Simulation summary

- NiSc<sub>2</sub>As in Amm2, No. 38: PET-OMat-S (machine-learned potential) volume 17.9 Å³/atom
- NbPt3 in Pm-3m: PBEsol density of states within about 0.4 eV of the Fermi level 1.138 states/eV per atom, highest zone-centre vibration of the computed cell 170.1 cm⁻¹
- AgPdLuMg in F-43m, No. 216: PBEsol Poisson's ratio (Hill average) 0.366, longitudinal speed of sound in a polycrystal 3.738 km/s, transverse speed of sound in a polycrystal 1.717 km/s, elastic Debye temperature 217.0 K
- Sn<sub>2</sub>AuSb in R-3m, No. 166, ε<sub>biax</sub> = +3% in the (0001) plane: r2SCAN (remark: without LO-TO splitting) top optical phonon 117 cm-1
- Hg<sub>2</sub>Cd<sub>3</sub>MgTe<sub>6</sub> in P3m1, No. 156, under uniaxial strain of +3.6% in the [1-100] direction, other dimensions fixed: r2SCAN lowest optical phonon at the zone centre (negative if imaginary) 16.76 cm⁻¹
- AlCuSiSe<sub>4</sub> in I-4, No. 82: HSE12 lowest optical phonon at the zone centre (negative if imaginary) 74.33 cm⁻¹
- ZnMn<sub>2</sub>Y in R3m, No. 160: PBEsol lowest optical phonon at the zone centre (negative if imaginary) 129.6 cm⁻¹
- CuBC<sub>4</sub>N<sub>4</sub> (copper(I) tetracyanoborate) in P-43m, No. 215, ε<sub>biax</sub> = -0.8% in the (001) plane: HSE06 calculated band gap 4.82 eV
- GaInAs<sub>2</sub> in Pmm2, No. 25: HSE06 calculated band gap 0.00 eV; vs experiment: Ga0.5In0.5As (alloy): band gap = 0.8 eV (polycrystal, 100 K, direct, n = 5e16 to 2.5e18 cm-3, photoconductivity)
- InTl<sub>2</sub>KBr<sub>4</sub> in P2/m, No. 10, ε<sub>biax</sub> = -2.4% in the (100) plane: r2SCAN (remark: without LO-TO splitting) top optical phonon 124 cm-1
- Al<sub>2</sub>Ga<sub>3</sub>Lu in P-3m1, No. 164: PBEsol energy of formation -0.30 eV/atom
- ZnIrCu<sub>2</sub> in P4/mmm, No. 123: PBEsol energy of formation -0.07 eV/atom